compound	space group	functional	average distance from Cs to its 15 nearest neighbors [Å]	average distance from Rb to its 15 nearest neighbors [Å]
Ag2RbCs3PAs	No. 6	HSE06 hybrid DFT	3.980	3.982